Calculated properties

Formula  Symmetry  Case  Theory  Remark  Result
DyPo  R-3m, no. 166  biaxial ε∥ = +2.4%, (11-20) plane  DFT-PBEsol  -  lattice constant c 11.41 Å; density 9.351 g/cm³; mean distance to the nearest neighbour 3.188 Å; shortest distance from Dy to its first shell of neighbours 3.188 Å; longest distance from Dy to its first shell of neighbours 3.251 Å; strain normal to the (11-20) plane -1.692 %
AlTi5ZrAs2  Amm2, no. 38  -  rev-vdW-DF2  doubtful: it includes the strain energy of another functional's geometry  formation energy -0.6 eV per atom